First-principles data

Formula  Symmetry  Case  Method  Remark  Result
rutile tin dioxide  -  complex of nitrogen incorporated on the oxygen sublattice and the hydrogen interstitial, charge 0, Cs symmetry, local vibrational mode: the 2nd highest of 4, a bend or wag of H across its bond to N  r2SCAN meta-GGA  -  share of the mode's kinetic energy (on the defect's H) 0.95; share of the mode's kinetic energy (on the defect's N) 0.04; angle of the motion from the c axis (for the defect's H) 90 degrees
o-hafnia  #29  nitrogen incorporated on the oxygen sublattice, charge +1, at a 3-fold site of O, C1 symmetry, local vibrational mode: the only one  r2SCAN meta-GGA  may lie within the host's longitudinal optical band  share of the mode's kinetic energy (on the defect's N) 0.39; share of the mode's kinetic energy (on an O 1.55 Å from the defect's N) 0.33
wurtzite ZnO  P63mc  Cu on Zn's site next to S on O's site, charge +2, C1 symmetry, local vibrational mode: the 3rd highest of 3 found about its light atoms, mostly of atoms other than the defect's S, in a phonon gap  r2SCAN meta-GGA  -  share of the mode's kinetic energy (on an O 1.66 Å from the defect's S) 0.60; share of the mode's kinetic energy (on a nearby Zn, the higher in share of 2 such) 0.10; share of the mode's kinetic energy (on the defect's S) 0.09; share of the mode's kinetic energy (on a nearby Zn, the lower in share of 2 such) 0.07; share of the mode's kinetic energy (on a Cu 2.16 Å from the defect's S) 0.04
monoclinic ZrO2  P21/c  C on O's site next to Y on Zr's site, charge -1, at a 4-fold site of O, C1 symmetry, local vibrational mode: the only one, an asymmetric Zr-C-Zr stretch  r2SCAN meta-GGA  may lie within the host's longitudinal optical band  share of the mode's kinetic energy (on the defect's C) 0.74; share of the mode's kinetic energy (on a Zr 2.09 Å from the defect's C) 0.03
zinc blende gallium arsenide  -  complex of nitrogen incorporated on the arsenic sublattice and selenium incorporated on the arsenic sublattice, charge +1, Cs symmetry, local vibrational mode: the 2nd highest of 3  r2SCAN meta-GGA  -  share of the mode's kinetic energy (on the defect's N) 0.94; angle of the motion from a ⟨110⟩ direction (for the defect's N) 0 degrees
wurtzite AlN  P63mc  Si on Al's site next to interstitial N, charge +1, Cs symmetry, local vibrational mode: the 2nd highest of 2, mostly of atoms other than the defect's N and Si, in a phonon gap  r2SCAN meta-GGA  -  share of the mode's kinetic energy (on an N 1.76 Å from the defect's Si) 0.23; share of the mode's kinetic energy (on an N 1.36 Å from the defect's N) 0.20; share of the mode's kinetic energy (on a nearby Al) 0.08; share of the mode's kinetic energy (on an N 1.74 Å from the defect's Si, the higher in share of 2 such) 0.06; share of the mode's kinetic energy (on the defect's Si) 0.03; share of the mode's kinetic energy (on an N 1.74 Å from the defect's Si, the lower in share of 2 such) 0.03
2H-molybdenum disulphide  #194  complex of a sulfur monovacancy and the hydrogen interstitial, 2H polytype, at the measured lattice, charge +1, C3v symmetry, local vibrational mode: the highest of 2  r2SCAN meta-GGA  -  share of the mode's kinetic energy (on the defect's H) 0.99; angle of the motion from the c axis (for the defect's H) 0 degrees
wurtzite gallium nitride  -  complex of germanium incorporated on the gallium sublattice and the fluorine interstitial, charge 0, Cs symmetry, local vibrational mode: the 7th highest of 8 found about its light atoms, in a phonon gap  r2SCAN meta-GGA  further local modes may be missing  share of the mode's kinetic energy (on the defect's F) 0.65; share of the mode's kinetic energy (on an N 2.39 Å from the defect's F, the higher in share of 2 such) 0.07; share of the mode's kinetic energy (on an N 2.39 Å from the defect's F, the lower in share of 2 such) 0.06; share of the mode's kinetic energy (on an N 2.30 Å from the defect's F) 0.04; share of the mode's kinetic energy (on an N 2.31 Å from the defect's F) 0.03; angle of the motion from the c axis (for the defect's F) 88 degrees
HfSiO4 (hafnium silicate)  #141  complex of a silicon-on-hafnium antisite defect and a silicon-on-hafnium antisite defect, charge +3, C1 symmetry, local vibrational mode: the 2nd highest of 4 found about its light atoms, in a phonon gap  r2SCAN meta-GGA  further local modes may be missing  share of the mode's kinetic energy (on an O 1.60 Å from the defect's Si, the lower in share of 2 such) 0.02
2H-tungsten disulfide  -  complex of carbon incorporated on the sulfur sublattice and carbon incorporated on the sulfur sublattice, 2H polytype, at the measured lattice, charge -1, D3h symmetry, local vibrational mode: the 3rd highest of 5, shared by the defect's C and C  r2SCAN meta-GGA  -  share of the mode's kinetic energy (on the other of the defect's two C) 0.48; share of the mode's kinetic energy (on one of the defect's two C) 0.48; angle of the motion from the c axis (for the other of the defect's two C) 2 degrees
cubic gallium phosphide  -  complex of the hydrogen interstitial and the hydrogen interstitial, charge 0, D2d symmetry, local vibrational mode: the 3rd highest of 3, mainly a rattling of the whole H2 molecule  r2SCAN meta-GGA  -  share of the mode's kinetic energy (on one of the defect's two H) 0.48; share of the mode's kinetic energy (on the other of the defect's two H) 0.48; angle of the motion from a ⟨100⟩ direction (for the other of the defect's two H) 1 degrees
cubic yttria  #206  complex of aluminum incorporated on the yttrium sublattice and nitrogen incorporated on the oxygen sublattice, charge -1, C1 symmetry, local vibrational mode: the only one found about its light atoms  r2SCAN meta-GGA  may lie within the host's longitudinal optical band  share of the mode's kinetic energy (on the defect's N) 0.21; share of the mode's kinetic energy (on a nearby O, the higher in share of 2 such) 0.19; share of the mode's kinetic energy (on a nearby O, the lower in share of 2 such) 0.13; share of the mode's kinetic energy (on the defect's Al) 0.09; angle of the motion from a ⟨111⟩ direction (for the defect's N) 5 degrees
CuAu-I ordered In0.5Ga0.5As  -  complex of silicon incorporated on the gallium sublattice and zinc incorporated on the gallium sublattice, In and Ga in alternate (001) planes (the real alloy is mostly random), charge 0, Cs symmetry, local vibrational mode: the 3rd highest of 3  r2SCAN meta-GGA  -  share of the mode's kinetic energy (on the defect's Si) 0.82; share of the mode's kinetic energy (on an As 2.42 Å from the defect's Si) 0.09; share of the mode's kinetic energy (on an As 2.41 Å from the defect's Si) 0.05; angle of the motion from the c axis (for the defect's Si) 37 degrees